DFT results

According to TM, the (100) facet of barium silver copper antimonide BaAgCuSb2 (#129) (slab thickness = 9.4 Å) (remark: doubtful: it includes the strain energy of another functional's geometry) has a surface formation energy of 0.80 J m-2. According to r2SCAN meta-GGA, the (11-20) facet of calcium platinum arsenide CaPtAs (#187) (slab thickness = 10.5 Å) has a surface formation energy of 1.07 J m-2. At the HISS+SOC level, the (110) facet of strontium lead selenide SrPbSe2 (#123) (slab thickness = 9.2 Å) (remark: doubtful: it includes the strain energy of another functional's geometry) shows a surface formation energy of 0.31 J m-2. At the PET-OMat-S+D3(BJ) (machine-learned potential) level, the (110) facet of holmium vanadium oxide HoVO4 (#141) (slab thickness = 10.0 Å) shows a surface formation energy of 1.00 J m-2. At the DFT-LDA level, the (110) facet of half-Heusler BiNiSc (slab thickness = 8.7 Å) (remark: doubtful: it includes the strain energy of another functional's geometry) shows a surface formation energy of 1.45 J m-2. According to r2SCAN meta-GGA, the (11-20) surface of SrYZn2Ga2 (P-3m1) (8.9 Å film) has a surface formation energy of 1.21 J m-2. At the r2SCAN+SOC level, the (100) facet of titanium tantalum antimonide TiTaSb (#139) (slab thickness = 8.0 Å) shows a surface formation energy of 1.75 J m-2. At the HSE06 hybrid DFT level, the (010) surface of Pd4CuSn (C2/m) (12.9 Å film) (remark: doubtful: it includes the strain energy of another functional's geometry) shows a surface formation energy of 1.33 J m-2. At the PET-OMat-S (machine-learned potential) level, the (010) facet of Al3Ga2AsSb4 (#8) (slab thickness = 8.6 Å) shows a surface formation energy of 0.51 J m-2. According to optB86b-vdW, the (0001) surface of MgGa2 (P63/mmc) (3.4 Å film) (remark: doubtful: it includes the strain energy of another functional's geometry) has a surface formation energy of 1.46 J m-2. At the optPBE-vdW level, the (101) facet of V-W-Cr compound V5W4Cr (#123) (slab thickness = 11.8 Å) (remark: doubtful: it includes the strain energy of another functional's geometry) shows a surface formation energy of 3.34 J m-2. According to SevenNet-l3i5+D3(BJ) (machine-learned potential), the (10-10) facet of strontium calcium oxide Sr2CaO3 (#164) (slab thickness = 6.1 Å) has a surface formation energy of 1.70 J m-2. At the HSE06 hybrid DFT level, the (100) surface of Mg5HfAu6 (C2/m) (20.9 Å film) (remark: doubtful: it includes the strain energy of another functional's geometry) shows a surface formation energy of 0.86 J m-2. According to PET-OMat-S (machine-learned potential), the (100) facet of AlB2N2P (#119) (slab thickness = 7.4 Å) has a surface formation energy of 1.37 J m-2. At the r2SCAN meta-GGA level, the (100) surface of Cd5S4Se (I-4) (18.6 Å film) shows a surface formation energy of 0.79 J m-2. According to GGA-PBEsol, the (100) facet of Ta-Nb-Pd compound TaNbPd (#129) (slab thickness = 8.2 Å) has a surface formation energy of 2.74 J m-2. At the HSE06 hybrid DFT level, the (100) surface of TiV5 (Cmmm) (8.6 Å film) (remark: doubtful: it includes the strain energy of another functional's geometry) shows a surface formation energy of 2.41 J m-2. According to r2SCAN+rVV10, the (11-20) surface of Hg4ZnSe2Te3 (R3m) (8.9 Å film) (remark: doubtful: it includes the strain energy of another functional's geometry) has a surface formation energy of 0.20 J m-2. At the r2SCAN meta-GGA level, the (10-11) facet of Zr-Ta-Ir-Ga compound ZrTa2Ir2Ga2 (#166) (slab thickness = 3.7 Å) shows a surface formation energy of 2.21 J m-2. At the BEEF-vdW level, the (110) surface of RhCo (P4mm) (7.4 Å film) (remark: doubtful: it includes the strain energy of another functional's geometry) shows a surface formation energy of 2.23 J m-2. At the GGA-PBEsol level, the (10-11) surface of TiAl (R-3m) (10.0 Å film) shows a surface formation energy of 1.60 J m-2. According to SevenNet-0 (machine-learned potential), the (100) facet of barium lanthanum iron oxide BaLaFeO4 (#107) (slab thickness = 5.6 Å) has a surface formation energy of 0.84 J m-2. According to MACE-MPA-0 (machine-learned potential), the (110) surface of In2PSb (Amm2) (3.6 Å film) (remark: doubtful) has a surface formation energy of 0.24 J m-2. At the PET-OMAD-S (machine-learned potential) level, the (010) surface of Ba5Ca (Amm2) (8.5 Å film) (remark: doubtful: the cells may differ in a second way, such as a distortion that only some of them made, so their differences needn't come from the stated change) shows a surface formation energy of 0.28 J m-2. At the PET-OMat-S (machine-learned potential) level, the (10-11) surface of LiSnAs (R-3m) (3.6 Å film) shows a surface formation energy of 0.36 J m-2. At the HSE06 hybrid DFT level, the (010) facet of Mg-La-In compound Mg2La3In4 (#12) (slab thickness = 7.4 Å) (remark: doubtful: it includes the strain energy of another functional's geometry) shows a surface formation energy of 0.99 J m-2. According to GGA-PBEsol, the (100) facet of AcHO2 (#4) (slab thickness = 17.0 Å) has a surface formation energy of 0.54 J m-2. According to r2SCAN+rVV10, the (11-20) facet of cesium gold fluoride CsAuF6 (#166) (slab thickness = 8.1 Å) has a surface formation energy of 0.16 J m-2. According to HSE06 hybrid DFT, the (100) facet of Mg-Zn-Al compound Mg2Zn3Al2 (#12) (slab thickness = 9.1 Å) (remark: doubtful: it includes the strain energy of another functional's geometry) has a surface formation energy of 0.75 J m-2. At the vdW-DF-C09 level, the (101) facet of Ca-Pt-Au compound Ca4PtAu (#123) (slab thickness = 16.2 Å) shows a surface formation energy of 0.76 J m-2. According to r2SCAN meta-GGA, the (11-20) surface of CsYSnCl6 (P312) (3.6 Å film) (remark: doubtful: it includes the strain energy of another functional's geometry) has a surface formation energy of 0.19 J m-2. At the HSE12 level, the (11-20) facet of Pt-Pd compound PtPd (#187) (slab thickness = 6.8 Å) (remark: doubtful: it includes the strain energy of another functional's geometry) shows a surface formation energy of 1.64 J m-2.